First-principles data

## gaseous Ti(OEt)3, name: triethoxotitanium
binary-encounter-Bethe (BEB) theory on G0W0 levels//ωB97X-D3(BJ) results
remark: not checked against measurements
peak total electron-impact ionisation cross-section: 27.5 Å²
E(σ_max) for electron-impact ionization: 79 eV

## gaseous SiMe2(OMe)2, name: dimethoxydimethylsilane
binary-encounter-Bethe (BEB) theory on Hartree-Fock orbitals with an ωB97M-V threshold results
remark: this method missed its lab check
peak total electron-impact ionisation cross-section: 16.8 Å²